silica (SiO2) (P3121) (low-quartz structure, equal triaxial tension, σ_1 = σ_2 = σ_3) was studied in HSE06 on r2SCAN geometries (remark: the structure may change to another form before the highest stress; on a coarse k-mesh that may miss the band edges), where its band gap (at r2SCAN's highest stress) equals 3.04 eV.
Al2NiSc (Cmcm) was studied in LAK (remark: not checked against measurements), where its ballistic conductance per area (across the (111) plane) equals 0.521 ×10¹⁵ S/m² and its ballistic conductance per area (mean over all planes) equals 0.471 ×10¹⁵ S/m².
Within optB88-vdW//rev-vdW-DF2, the surface reaction ZnCl(ads) + H(ads) → Zn(ads) + HCl(ads) on W(110) (remark: this method puts whole depositions too far uphill) is found to have a reaction energy (each species adsorbed separately) of 1.85 eV.
palladium (Pd) (Fm-3m) (under (111)[11-2] shear, all other stress components relaxed) was studied in DFT-r2SCAN (remark: a lower, probably false magnetic state was set aside), where its strain normal to the plane (at 17.5% shear strain) equals 0.5 %, its strain normal to the plane (at 18.4% shear strain) equals 0.5 %, its strain normal to the plane (at 19.2% shear strain) equals 0.5 %, its strain normal to the plane (at 21% shear strain) equals 0.5 % and its strain normal to the plane (at 24.5% shear strain) equals 0.7 %.
An Al atom (in C2H6Al; bonded to 2 C, and to 2 Ru of the surface) of reacted AlHMe2 (split into C2H6Al (on Ru) and H (on Ru)) on bare RuAl(110) (coverage 1.00 per nm²) was studied in RPBE ΔSCF on r2SCAN+rVV10 geometries (remark: its lab check passed, but had no case like this; its calibration, in a metal, may not carry over; other products may be lower), where its core-level Al 2p3/2 binding energy (from the Fermi level, calibrated to one measured line) equals 72.68 eV.
Within r2SCAN+rVV10, Ni_6 adsorbed on O-for-N substituted TiN(111) (the next N layer fully replaced by O) (unreacted with the surface) (remark: this method missed its lab check; an idealized termination) is found to have an energy of the heaped or upright form less the flat-lying form of -0.12 eV.
Within scalar-relativistic LDA, the isolated neutral N–Zr diatomic system (lowest potential curve found, separated-atom asymptote set to zero) (remark: not checked against measurements) is found to have an interaction energy (1 Å apart) of 32.38 eV, an interaction energy (1.1 Å apart) of 14.98 eV, an interaction energy (1.2 Å apart) of 4.722 eV, an interaction energy (1.3 Å apart) of -1.387 eV, an interaction energy (1.4 Å apart) of -4.975 eV and an interaction energy (1.5 Å apart) of -6.946 eV.
Within DFT-r2SCAN, H interstitial in 3:1:2 (In:Ga:Zn) amorphous In-Ga-Zn oxide (q = +1, hydroxyl site: O coordinated by In (2.21 Å), In (2.26 Å), In (2.37 Å), next O 2.52 Å away from H) (remark: a learned potential made the glass; this method's wavenumbers just missed their lab check) is found to have a harmonic O-H stretch wavenumber of 3747 cm-1, a O-H bond length of 0.966 Å and a Bader charge of H of 0.57 e.
V2Al5Ge5 (Cmcm) (r²SCAN meta-GGA geometry, axes labelled b, c, a from longest to shortest) was studied in LAK, where its product ρλ of resistivity and mean free path (constant mean free path, along a) equals 39.0 ×10⁻¹⁶ Ω m², its product ρλ of resistivity and mean free path (constant mean free path, along b) equals 27.6 ×10⁻¹⁶ Ω m², its product ρλ of resistivity and mean free path (constant mean free path, along c) equals 24.9 ×10⁻¹⁶ Ω m² and its product ρλ of resistivity and mean free path (constant mean free path, from the conductivity's mean over directions) equals 29.4 ×10⁻¹⁶ Ω m².
Within HSE06 ΔSCF on r2SCAN geometries, a Ga atom (with a share of the trapped electrons; neighbours O at 1.82, 1.90 and 1.92 Å; nearest metal Ga at 2.36 Å; 2.64 Å from the defect) at an O vacancy (charge 0; the missing O was bonded to 1 Ga and 3 Zn; nearest metals Zn at 2.1 Å, Zn at 2.1 Å, Zn at 2.5 Å, Ga at 2.6 Å and Ga at 3.1 Å) in a-In–Ga–Zn–O with cation ratio In:Ga:Zn = 1:3:6 (remark: not checked against measurements; a learned potential made the glass) is found to have a core-level Ga 2p binding-energy shift (relative to its element's mean in the defect-free film) of -0.51 eV.
Within ωB97X-D3(BJ), gaseous InCl2(PH3)⁻ (singlet, anion of: dichloro(phosphine)indium) is found to have a zero-point energy of 0.750 eV, a lowest harmonic wavenumber of 41 cm-1 and a highest harmonic wavenumber of 2526 cm-1.
Σ3 (112)[1-10] symmetric tilt grain boundary of CsCl-structured NiAl with substitutional Co on Ni sites (2.49 solute atoms/nm²) was studied in DFT-r2SCAN (remark: the solute's site lies off the boundary plane), where its shortest Co-Al distance equals 2.44 Å, its shortest Co-Ni distance equals 2.85 Å and its expansion normal to the boundary, relative to the clean one equals 0.01 Å.
Within transition-state theory on rev-vdW-DF2//r2SCAN+rVV10, the reaction O-[C4H12NSi]* + MoOF4 → O-MoOF3* + [C4H12NSi]F at a full inhibitor layer of bis(dimethylamino)dimethylsilane (bound by SiMe2(NMe2)2 + H* → SiC4H12N* + C2H7N; 1.8 per nm²) on amorphous Al2O3 with 7.2 OH per nm² (1.11 nm² cell, gas at 10 Pa) (remark: not checked against measurements; from a constrained structure, not a true saddle; one patch of a glass that a learned potential made; other bonds change too; the slab has a lower form; with estimated vibrations) is found to have a log10 of the rate constant of the reaction from the adsorbed state in s⁻¹ (400 °C) of 1.6.
Ga on Al's site in wurtzite AlN (P63mc) (in its lowest form at each charge) was studied in DD-r2SCAN (remark: not checked against measurements), where its lowest principal value of the elastic dipole (positive if it expands the crystal) (charge 0) equals 2.3 eV, its middle principal value of the elastic dipole (positive if it expands the crystal) (charge 0) equals 2.3 eV and its highest principal value of the elastic dipole (positive if it expands the crystal) (charge 0) equals 3.1 eV.
An In atom (bonded to 5 O; to 6 O without the defect; 3.95 Å from the defect) at an O vacancy (charge 0; the missing O was bonded to 2 In and 1 Ga; nearest metals Ga at 1.1 Å, In at 2.0 Å, In at 3.0 Å, Zn at 3.2 Å and In at 3.6 Å) in a-InGaZnO4 obtained at a quenching rate of 270 K ps⁻¹ was studied in HSE06 on r2SCAN geometries (remark: such values missed their lab check, which had only other elements; a learned potential made the glass; includes a lasting rearrangement of the glass), where its quadrupole coupling C_Q of ¹¹⁵In equals -353 MHz.
Within r2SCAN+rVV10, imidazole adsorbed on Si(100)-(2×1), with one OH and one H on each dimer, and every OH on the same side of the row (not dissociated, surface concentration 0.85E14 cm-2) is found to have a net Bader charge on the adsorbate of 0.07 e and a vacuum level shift on adsorption of -0.43 eV.